Calculated properties

formula, case, theory, remark, result
amorphous ternary oxide containing indium and zinc in a mole ratio of 1 to 3, "O atom (bonded to 2 In and 2 Zn; 3.28 Å from the defect) at an O vacancy (charge 0; the missing O was bonded to 1 In and 3 Zn; nearest metals Zn at 1.6 Å, Zn at 1.8 Å, In at 1.9 Å, Zn at 3.1 Å and Zn at 3.2 Å)", r²SCAN, such values missed their lab check; a learned potential made the glass; it may ionize in a larger cell, ¹⁷O quadrupolar coupling constant C_Q 2.77 MHz; EFG asymmetry parameter η 0.84
"amorphous multicomponent oxide with In, Ga and Zn cations in a mole ratio of 2:1:1", "O atom (bonded to 2 In, 1 Ga and 1 Zn; 3.25 Å from the defect) at an O vacancy holding one H (charge -1; as H on metal; the missing O was bonded to 3 In and 1 Zn; nearest metals Ga at 1.6 Å, In at 1.7 Å, In at 2.4 Å, Zn at 3.0 Å and In at 3.6 Å)", HSE06 on r2SCAN geometries, "such values missed their lab check; a learned potential made the glass; metals trap two of the electrons, and in HSE06 such forms are almost never as stable as charge +1", ¹⁷O quadrupolar coupling constant C_Q -3.84 MHz